When the reaction N-H* + HfCp2Cl2 → N-Hf(C5H5)2Cl* + HCl (HfCp2Cl2 = dichlorobis(cyclopentadienyl)hafnium) at a full inhibitor layer of acetylacetone (enol) (bound by Hacac + NH2* → C5H7O2* + NH3; 3.4 per nm²), less one molecule per cell, on amorphous Si₃N₄ film surface with NH₂ and NH site densities of 4.3 and 4.3 nm⁻², respectively (at a gas pressure of 10 Pa, in a 1.16 nm² simulation cell) is calculated with transition-state theory on rev-vdW-DF2//r2SCAN+rVV10 (remark: not checked against measurements; from a constrained structure, not a true saddle; its edge-sharing tetrahedra may be unusually reactive; one patch of a glass that a learned potential made; the products lie above the transition state; the slab has a lower form; with estimated vibrations), the log10(r_net / s⁻¹) per site at 150 °C, competing reactions neglected is -25.4, the log10(r_net / s⁻¹) per site at 250 °C, competing reactions neglected is -21.0 and the log10(r_net / s⁻¹) per site at 350 °C, competing reactions neglected is -18.0.
We ran rev-vdW-DF2 on Al in place of one Si atom 0.3 Å below the Ni/Si-terminated NiSi(111) surface (axes b < a < c) (remark: this method missed its lab check on pure metals) and found that its substitution energy of Al for Si relative to bulk Al and bulk Si is -0.18 eV and its energy of segregation from the corresponding site 4.9 Å deep to this site (negative if favorable) is -0.08 eV.
When Mo(C6H6)2 adsorbed on a full inhibitor layer of (dimethylamino)trimethylsilane (bound by SiMe3(NMe2) + H* → SiC3H9* + C2H7N; 2.7 per nm²) on amorphous Al2O3 with 7.2 OH per nm² (1.11 nm² cell) is calculated with optB88-vdW//r2SCAN+rVV10 (remark: not checked against measurements; a structure isn't fully relaxed; one patch of a glass that a learned potential made; the slab has a lower form), the molecular E_ads, negative for exothermic adsorption is -0.82 eV.
We ran rev-vdW-DF2 with HSE06 band edges on interstitial Ag in 2H-MoS2 (P63/mmc) (with the pure elements as reservoirs) (remark: a lower state may be missing; not checked against measurements) and found that its energy of defect formation with the Fermi level at the gap centre is 1.91 eV and its energetically most favorable charge state, Fermi level halfway between VBM and CBM is 1 e.
We ran HSE06 ΔSCF on r2SCAN geometries on an O atom (neighbours Ga at 1.85 Å (which has 4 O), Ga at 1.88 Å (3 O), Zn at 2.01 Å (5 O); 2.78 Å from the defect) at an O vacancy (charge 0; the missing O was bonded to 1 In, 1 Ga and 1 Zn; nearest metals Ga at 1.4 Å, In at 1.8 Å, Zn at 2.5 Å, In at 3.5 Å and In at 3.5 Å) in a-InGaZnO (In:Ga:Zn = 1:1:4) (remark: not checked against measurements; a learned potential made the glass) and found that its O 1s binding energy relative to the average for oxygen in the defect-free film is -0.28 eV.
When an O vacancy near the interface of La-doped HfO2/SiO2 on Si(001) (0.2 Å into the amorphous HfO2 from interface 2, the first interface of SiO2 with HfO2) is calculated with TASK (remark: one site in one model; one charge is only metastable; includes a wider rearrangement of the stack; a lower structure may be missing; the same calculation in HSE06 missed its lab check), the defect level (+2/+1) above EV of silicon is 2.18 eV and the defect level (+2/0) above EV of silicon is 1.32 eV.
We ran harmonic transition-state theory on rev-vdW-DF2 on HF* → F* + H* on F-precovered Mo(110) (10.7 F atoms/nm²) (in-plane cell area 1.12 nm²) (remark: this method missed its lab check on clean surfaces' barriers; the layer has a lower arrangement that the search missed; the layer rearranges into a higher form than its reference, and a lower one may exist; any barrier to entering the layer is left out) and found that its log10(sr) at 300 °C, with sr the reactive sticking coefficient without blocking by the layer is -1.3.
We ran r2SCAN+rVV10//rev-vdW-DF2 on the splitting of surface-bound SiH₂SiH₂ into 2 surface-bound SiH₂ fragments on silicon-terminated TaSi₂(101̄2) (remark: the same calculation in rev-vdW-DF2 missed its lab check; an adsorbate has partly split) and found that its ETS − EIS, with the adsorbed reactant as initial state is 0.20 eV.
We ran a collision-limit estimate on CCSD(T)//PBE0-D3(BJ) on the gas-phase reaction GeH2Et2 → GeH2Et + Et (remark: not checked against measurements) and found that its log₁₀ of the upper-bound high-pressure-limit rate coefficient in s⁻¹ at 200 °C is -14.8, its log₁₀ of the upper-bound high-pressure-limit rate coefficient in s⁻¹ at 300 °C is -8.7 and its log₁₀ of the upper-bound high-pressure-limit rate coefficient in s⁻¹ at 400 °C is -4.4.
We ran ωB97M-V//ωB97X-D3(BJ) on the gas-phase dissociation HfCl2(NMe2)2⁺ → HfCl2(NMe2) + NMe2⁺ (remark: not checked against measurements; a ground state's spin is unsure; the ion is taken intact, though it has a lower isomer) and found that its dissociation energy at 0 K is 5.08 eV.
When the etch step (*Ge)3GeH + HF(g) + H2O(g) → (*Ge)3GeF + H2(g) + H2O(g) (HF replacing H, with H2O as the proton's relay) on Ge(111), with one H on each top Ge atom (1.25 nm² cell) is calculated with HSE06-D3(BJ)//r2SCAN+rVV10 with a ωB97M-V cluster correction (remark: r2SCAN+rVV10 missed its lab check on barriers), the activation barrier relative to the adsorbed reactants is 1.73 eV, the ETS (relative to separated reactants) is 1.12 eV and the activation energy of the reverse reaction starting from the adsorbed products is 1.78 eV.
We ran GGA-PBEsol on polar orthorhombic (Pca21) HfO2 with Sn on 25% of the cation sites (stress-free, one quasi-random Hf24Sn8O64 cell, uniform polarization reversal through the tetragonal structure) (remark: the same calculation in r2SCAN+rVV10 missed its lab check; the tetragonal structure is distorted; real films switch at far lower fields) and found that its Ec,int from the path's maximum slope, forward direction is 21.5 MV/cm and its homogeneous-switching coercive field from the path's steepest slope, backward is 12.2 MV/cm.
When the aqueous cleavage of the Si-O bond of SiF3-OSi(NH2)3 (a cluster model of silicon oxynitride) by water (helped by H3PO4) (3 further explicit waters, etchant at 1 mol/L, associative path) is calculated with ωB97M-V/C-PCM//B3LYP-D4 (remark: this method missed its lab check; the change with temperature is unreliable), the log10 of the reaction rate per bond in 1/s from the Eyring equation at 80 °C with 1 M etchant is 7.6 and the log10 of the reaction rate per bond in 1/s from the Eyring equation at 160 °C with 1 M etchant is 6.7.
We ran B2GP-PLYP-D3(BJ)//ωB97X-D3(BJ) on gaseous MnI3 (name: manganese triiodide) (remark: not checked against measurements) and found that its IE_ad (rearranged cation structure) is 8.49 eV and its electron affinity (adiabatic) is 4.51 eV.
We ran r2SCAN+rVV10//rev-vdW-DF2 on the reaction Ru(Me-amd)* + O* → Ru(CH3NC(CH3)NCH2)* + OH* on Ru(10-15) (Me-amd: N,N'-dimethylacetamidinate) (remark: this method puts whole depositions too far uphill) and found that its ΔEr (each adsorbed species calculated separately) is 0.12 eV.
When Sn-doped, O-deficient polar orthorhombic Pca2_1 HfO₂ with Sn on 3.12% of cation sites and uncompensated vacancies on 3.12% of O sites (σ = 0, Hf₃₁SnO₆₂ SQS (one configuration), monodomain, direction 1 = longest axis, direction 3 = +P defined from the fluorite structure) is calculated with HSE06 (remark: not checked against measurements), the stiffness coefficient C44 is 93 GPa, the stiffness coefficient C55 is 85 GPa and the stiffness coefficient C66 is 117 GPa.
We ran harmonic transition-state theory on r2SCAN+rVV10//rev-vdW-DF2 on surface decomposition of TiBr₄* to TiBr₃* + Br* on the Al termination of Al₃Ti(110) (remark: the same calculation in rev-vdW-DF2 missed its lab check on barriers; may include the slab's own magnetism; the program warned about an electronic state; no saddle was found on the path) and found that its log₁₀ of the forward rate constant kf (s⁻¹) at 200 °C is 11.2, its log₁₀ of the forward rate constant kf (s⁻¹) at 300 °C is 11.8, its log₁₀ of the forward rate constant kf (s⁻¹) at 400 °C is 12.1 and its 300 °C reverse rate constant per site at unit coverages, log10(k/s⁻¹) is 12.0.
When the etch step (*O)3SiF + CH2F2(g) → (*O)2SiF2 + *OCH2F (CH2F2 breaking the Si-O back bond) on OH-terminated amorphous SiO₂ (4.1 OH nm⁻²) (site: Si, initial bonds: F 1.58 Å, O 1.60 Å, O 1.61 Å, O 1.63 Å, bond broken: 1.63 Å, cell area: 1.45 nm²) is calculated with transition-state theory on rev-vdW-DF2//r2SCAN+rVV10 (remark: r2SCAN+rVV10 missed its lab check on barriers; a lower path may exist; one patch of a glass that a learned potential made; one site of one small amorphous model; the reference surface relaxed to a lower form; the surface is metastable, as it has a lower form), the base-10 logarithm of the reaction rate in s⁻¹ per unoccupied site, starting from the gaseous reactant at 1 Torr and 25 °C is -32.4, the base-10 logarithm of the reaction rate in s⁻¹ per unoccupied site, starting from the gaseous reactant at 1 Torr and 250 °C is -17.6, the base-10 logarithm of the reaction rate in s⁻¹ per unoccupied site, starting from the gaseous reactant at 1 Torr and 600 °C is -9.5, the log10(k/s⁻¹) for barrier crossing from the adsorbed state at 25 °C is -27.4, the log10(k/s⁻¹) for barrier crossing from the adsorbed state at 250 °C is -10.4 and the log10(k/s⁻¹) for barrier crossing from the adsorbed state at 600 °C is -1.4.
When an In atom (bonded to 5 O; 3.92 Å from the defect) at an O vacancy holding one H (charge -1; as H on metal; the missing O was bonded to 2 In and 1 Zn; nearest metals In at 1.6 Å, In at 1.8 Å, Zn at 2.3 Å, In at 3.2 Å and In at 3.3 Å) in amorphous ternary oxide containing indium and zinc in a mole ratio of 1 to 1 is calculated with r²SCAN (remark: such values missed their lab check, which had only other elements; a learned potential made the glass; the structure isn't a minimum in HSE06; it may ionize in a larger cell; metals trap two of the electrons, and in HSE06 such forms are almost never as stable as charge +1), the ¹¹⁵In quadrupolar coupling constant C_Q is -201 MHz and the electric field gradient asymmetry parameter is 0.16.
We ran HSE06 on S on O's site in monoclinic HfO2 (P21/c) (charge +3, spin 1/2, on the O site with 3 Hf at a mean 2.08 Å, about C1 symmetry, nucleus: O with 1 S at 1.70 Å and 3 Hf at 2.21 to 2.33 Å, 1.7 Å from the atom with the most spin) (remark: this charge is never the stable one) and found that its principal component of A(¹⁷O) with the smallest absolute value is 1.32 MHz, its ¹⁷O A-tensor eigenvalue of intermediate magnitude is 4.75 MHz, its ¹⁷O HFC principal value Aii (greatest in magnitude) is -72.7 MHz and its core-polarization contribution to the ¹⁷O isotropic hyperfine coupling constant is 19.7 MHz.
We ran HISS on an interstitial O2 molecule in amorphous In-Zn oxide (In:Zn = 1:5) (mean over sites beside voids) (remark: a learned potential made the glass; not checked against measurements, and a related check on crystals missed; the sites that gave a value needn't be typical) and found that its (0/2-) defect level below the bottom of the conduction band is 1.25 eV and its (0/-) defect level below the bottom of the conduction band is 1.63 eV.
When the SnS₂ monolayer supported on a polar α-In₂Se₃-like Ga₂Se₃ monolayer (1×1/1×1 stack, matching strain applied to the polar layer, its 6-fold side facing SnS₂ and its polarization P pointing away) is calculated with r2SCAN+rVV10 (remark: not checked against measurements), the binding energy per area between adjacent layers is 16.47 meV Å⁻², the interlayer gap Δz between the interfacial atomic planes is 3.150 angstrom and the transferred electron density Δn from the polar layer to SnS₂ is 1.73 ×10¹² cm⁻².
When an N atom (bonded to 2 C and Hf; one of 4 alike) of gaseous tetrakis(dimethylamido)hafnium (Hf(NMe2)4) (isolated molecule) is calculated with RPBE ΔSCF on r2SCAN+rVV10 geometries (remark: its lab check passed, but lacked some of these elements), the N 1s core-electron binding energy (CEBE) relative to vacuum after calibration to a single measured line is 402.90 eV and the XPS chemical shift of N 1s vs. N bonded to 3 H in NH₃(g) is -2.62 eV.
When B at the Rh(111)/β-Si₃N₄(0001) coincidence interface (1 solute per 1.56 nm², 25:3 surface unit cell match, twist angle 30°, Si₃N₄ strain 2% and 2%) is calculated with RPBE (remark: the same calculation in r2SCAN missed its lab check; an idealized interface, with no sites tried inside the Si3N4; includes a transfer of charge that parted faces wouldn't have), the solute-induced change in the work of separation per solute atom in the Rice-Wang model, solute on the Si₃N₄ side after fracture (negative = embrittling) is 0.93 eV.